First-principles data

Hf2Zn3Al (P6_3/mmc) was studied in DFT-r2SCAN, where its imaginary dielectric function ε2 (interband only) at 3 eV equals 12 and its imaginary dielectric function ε2 (interband only) at 5 eV equals 11. Y3NiZn (Fmmm) was studied in DFT-r2SCAN, where its imaginary dielectric function ε2 (interband only) at 0.5 eV equals 77, its imaginary dielectric function ε2 (interband only) at 0.75 eV equals 48, its imaginary dielectric function ε2 (interband only) at 1 eV equals 37, its imaginary dielectric function ε2 (interband only) at 1.25 eV equals 27, its imaginary dielectric function ε2 (interband only) at 1.5 eV equals 25 and its imaginary dielectric function ε2 (interband only) at 2 eV equals 15. BaSr4Al5Sn (P-6m2) was studied in DFT-r2SCAN, where its imaginary dielectric function ε2 (interband only) at 0.5 eV equals 23, its imaginary dielectric function ε2 (interband only) at 0.75 eV equals 24, its imaginary dielectric function ε2 (interband only) at 1 eV equals 20, its imaginary dielectric function ε2 (interband only) at 1.25 eV equals 29, its imaginary dielectric function ε2 (interband only) at 1.5 eV equals 20 and its imaginary dielectric function ε2 (interband only) at 2 eV equals 22. TbNiGe3 (Cmmm) was studied in DFT-r2SCAN, where its imaginary dielectric function ε2 (interband only) at 0.5 eV equals 31, its imaginary dielectric function ε2 (interband only) at 0.75 eV equals 27, its imaginary dielectric function ε2 (interband only) at 1 eV equals 21, its imaginary dielectric function ε2 (interband only) at 1.25 eV equals 27, its imaginary dielectric function ε2 (interband only) at 1.5 eV equals 24 and its imaginary dielectric function ε2 (interband only) at 2 eV equals 22. HfTiCSe (P-3m1) was studied in DFT-r2SCAN, where its imaginary dielectric function ε2 (interband only) at 0.5 eV equals 49, its imaginary dielectric function ε2 (interband only) at 0.75 eV equals 41, its imaginary dielectric function ε2 (interband only) at 1 eV equals 34, its imaginary dielectric function ε2 (interband only) at 1.25 eV equals 27, its imaginary dielectric function ε2 (interband only) at 1.5 eV equals 22 and its imaginary dielectric function ε2 (interband only) at 2 eV equals 12. Within DFT-r2SCAN, Y17Al12 (I-43m) is found to have an imaginary dielectric function ε2 (interband only) at 0.5 eV of 93, an imaginary dielectric function ε2 (interband only) at 0.75 eV of 60, an imaginary dielectric function ε2 (interband only) at 1 eV of 50, an imaginary dielectric function ε2 (interband only) at 1.25 eV of 35, an imaginary dielectric function ε2 (interband only) at 1.5 eV of 26 and an imaginary dielectric function ε2 (interband only) at 2 eV of 22. Mg4AgAu (C2/m) was studied in DFT-r2SCAN, where its imaginary dielectric function ε2 (interband only) at 3 eV equals 5.9 and its imaginary dielectric function ε2 (interband only) at 5 eV equals 1.7. Within DFT-r2SCAN, Ca8PdGa2 (C2/m) is found to have an imaginary dielectric function ε2 (interband only) at 3 eV of 5.8 and an imaginary dielectric function ε2 (interband only) at 5 eV of 3.5. Sc4CoRhCu2 (R-3m) was studied in DFT-r2SCAN, where its imaginary dielectric function ε2 (interband only) at 0.5 eV equals 67, its imaginary dielectric function ε2 (interband only) at 0.75 eV equals 33, its imaginary dielectric function ε2 (interband only) at 1 eV equals 24, its imaginary dielectric function ε2 (interband only) at 1.25 eV equals 20, its imaginary dielectric function ε2 (interband only) at 1.5 eV equals 15 and its imaginary dielectric function ε2 (interband only) at 2 eV equals 12. Within DFT-r2SCAN, ScPd5P (P4/mmm) is found to have an imaginary dielectric function ε2 (interband only) at 3 eV of 13 and an imaginary dielectric function ε2 (interband only) at 5 eV of 9.8. Y2Ru3Ga (P6_3/mmc) was studied in DFT-r2SCAN, where its imaginary dielectric function ε2 (interband only) at 3 eV equals 17 and its imaginary dielectric function ε2 (interband only) at 5 eV equals 7.0. Within DFT-r2SCAN, La2ScPt3Al4 (P-4m2) is found to have an imaginary dielectric function ε2 (interband only) at 0.5 eV of 63, an imaginary dielectric function ε2 (interband only) at 0.75 eV of 50, an imaginary dielectric function ε2 (interband only) at 1 eV of 37, an imaginary dielectric function ε2 (interband only) at 1.25 eV of 22, an imaginary dielectric function ε2 (interband only) at 1.5 eV of 22 and an imaginary dielectric function ε2 (interband only) at 2 eV of 15. ZrPd5Pt2 (Pbam) was studied in DFT-r2SCAN, where its imaginary dielectric function ε2 (interband only) at 0.5 eV equals 74, its imaginary dielectric function ε2 (interband only) at 0.75 eV equals 63, its imaginary dielectric function ε2 (interband only) at 1 eV equals 58, its imaginary dielectric function ε2 (interband only) at 1.25 eV equals 49, its imaginary dielectric function ε2 (interband only) at 1.5 eV equals 46 and its imaginary dielectric function ε2 (interband only) at 2 eV equals 27. CaPt2Au3 (P6/mmm) was studied in DFT-r2SCAN, where its imaginary dielectric function ε2 (interband only) at 0.5 eV equals 15, its imaginary dielectric function ε2 (interband only) at 0.75 eV equals 49, its imaginary dielectric function ε2 (interband only) at 1 eV equals 39, its imaginary dielectric function ε2 (interband only) at 1.25 eV equals 22, its imaginary dielectric function ε2 (interband only) at 1.5 eV equals 21 and its imaginary dielectric function ε2 (interband only) at 2 eV equals 14. Within DFT-r2SCAN, PdAu6Sn (P-6m2) is found to have an imaginary dielectric function ε2 (interband only) at 3 eV of 9.3 and an imaginary dielectric function ε2 (interband only) at 5 eV of 6.0. Ta4GaC2P (P-6m2) was studied in DFT-r2SCAN, where its imaginary dielectric function ε2 (interband only) at 3 eV equals 18 and its imaginary dielectric function ε2 (interband only) at 5 eV equals 11. HfZrRh2 (Amm2) was studied in DFT-r2SCAN, where its imaginary dielectric function ε2 (interband only) at 3 eV equals 15 and its imaginary dielectric function ε2 (interband only) at 5 eV equals 13. CrPdP (P-62m) was studied in DFT-r2SCAN, where its imaginary dielectric function ε2 (interband only) at 0.5 eV equals 20, its imaginary dielectric function ε2 (interband only) at 0.75 eV equals 19, its imaginary dielectric function ε2 (interband only) at 1 eV equals 20, its imaginary dielectric function ε2 (interband only) at 1.25 eV equals 21, its imaginary dielectric function ε2 (interband only) at 1.5 eV equals 24 and its imaginary dielectric function ε2 (interband only) at 2 eV equals 19. Within DFT-r2SCAN, TiNb5Mo6 (Immm) is found to have an imaginary dielectric function ε2 (interband only) at 0.5 eV of 87, an imaginary dielectric function ε2 (interband only) at 0.75 eV of 43, an imaginary dielectric function ε2 (interband only) at 1 eV of 33, an imaginary dielectric function ε2 (interband only) at 1.25 eV of 29, an imaginary dielectric function ε2 (interband only) at 1.5 eV of 22 and an imaginary dielectric function ε2 (interband only) at 2 eV of 20. Within DFT-r2SCAN, PdPtAuIn (Pmmm) is found to have an imaginary dielectric function ε2 (interband only) at 0.5 eV of 22, an imaginary dielectric function ε2 (interband only) at 0.75 eV of 35, an imaginary dielectric function ε2 (interband only) at 1 eV of 60, an imaginary dielectric function ε2 (interband only) at 1.25 eV of 52, an imaginary dielectric function ε2 (interband only) at 1.5 eV of 39 and an imaginary dielectric function ε2 (interband only) at 2 eV of 24. YPdGa3 (Pnma) was studied in DFT-r2SCAN, where its imaginary dielectric function ε2 (interband only) at 3 eV equals 17 and its imaginary dielectric function ε2 (interband only) at 5 eV equals 7.1. TiNiPdZn (I-4m2) was studied in DFT-r2SCAN, where its imaginary dielectric function ε2 (interband only) at 0.5 eV equals 58, its imaginary dielectric function ε2 (interband only) at 0.75 eV equals 38, its imaginary dielectric function ε2 (interband only) at 1 eV equals 30, its imaginary dielectric function ε2 (interband only) at 1.25 eV equals 28, its imaginary dielectric function ε2 (interband only) at 1.5 eV equals 29 and its imaginary dielectric function ε2 (interband only) at 2 eV equals 25. Ca2NiIr3 (R-3m) was studied in DFT-r2SCAN, where its imaginary dielectric function ε2 (interband only) at 0.5 eV equals 50, its imaginary dielectric function ε2 (interband only) at 0.75 eV equals 55, its imaginary dielectric function ε2 (interband only) at 1 eV equals 51, its imaginary dielectric function ε2 (interband only) at 1.25 eV equals 55, its imaginary dielectric function ε2 (interband only) at 1.5 eV equals 58 and its imaginary dielectric function ε2 (interband only) at 2 eV equals 26. ScAu4 (I4/m) was studied in DFT-r2SCAN, where its imaginary dielectric function ε2 (interband only) at 3 eV equals 13 and its imaginary dielectric function ε2 (interband only) at 5 eV equals 7.3. Within DFT-r2SCAN, HfGeTe (P4/nmm) is found to have an imaginary dielectric function ε2 (interband only) at 3 eV of 14 and an imaginary dielectric function ε2 (interband only) at 5 eV of 15. Ir3Ga (I4/mmm) was studied in DFT-r2SCAN, where its imaginary dielectric function ε2 (interband only) at 3 eV equals 25 and its imaginary dielectric function ε2 (interband only) at 5 eV equals 8.5. YSc3Se4 (Cmmm) was studied in DFT-r2SCAN, where its imaginary dielectric function ε2 (interband only) at 0.5 eV equals 8.2, its imaginary dielectric function ε2 (interband only) at 0.75 eV equals 3.7, its imaginary dielectric function ε2 (interband only) at 1 eV equals 3.0, its imaginary dielectric function ε2 (interband only) at 1.25 eV equals 2.5, its imaginary dielectric function ε2 (interband only) at 1.5 eV equals 2.2 and its imaginary dielectric function ε2 (interband only) at 2 eV equals 2.1. Within DFT-r2SCAN, Cu6InO8 (Fm-3m) is found to have an imaginary dielectric function ε2 (interband only) at 3 eV of 5.4 and an imaginary dielectric function ε2 (interband only) at 5 eV of 3.0. Within DFT-r2SCAN, La3Ag2Au4 (C2/m) is found to have an imaginary dielectric function ε2 (interband only) at 3 eV of 5.0 and an imaginary dielectric function ε2 (interband only) at 5 eV of 6.9. Within DFT-r2SCAN, BaMn2Al9 (P6/mmm) is found to have an imaginary dielectric function ε2 (interband only) at 0.5 eV of 31, an imaginary dielectric function ε2 (interband only) at 0.75 eV of 22, an imaginary dielectric function ε2 (interband only) at 1 eV of 20, an imaginary dielectric function ε2 (interband only) at 1.25 eV of 18, an imaginary dielectric function ε2 (interband only) at 1.5 eV of 22 and an imaginary dielectric function ε2 (interband only) at 2 eV of 27. Ca3Rh3Zn (Cmcm) was studied in DFT-r2SCAN, where its imaginary dielectric function ε2 (interband only) at 0.5 eV equals 36, its imaginary dielectric function ε2 (interband only) at 0.75 eV equals 38, its imaginary dielectric function ε2 (interband only) at 1 eV equals 28, its imaginary dielectric function ε2 (interband only) at 1.25 eV equals 29, its imaginary dielectric function ε2 (interband only) at 1.5 eV equals 26 and its imaginary dielectric function ε2 (interband only) at 2 eV equals 18. Zr4SnC2P (P-6m2) was studied in DFT-r2SCAN, where its imaginary dielectric function ε2 (interband only) at 0.5 eV equals 32, its imaginary dielectric function ε2 (interband only) at 0.75 eV equals 33, its imaginary dielectric function ε2 (interband only) at 1 eV equals 23, its imaginary dielectric function ε2 (interband only) at 1.25 eV equals 26, its imaginary dielectric function ε2 (interband only) at 1.5 eV equals 29 and its imaginary dielectric function ε2 (interband only) at 2 eV equals 19.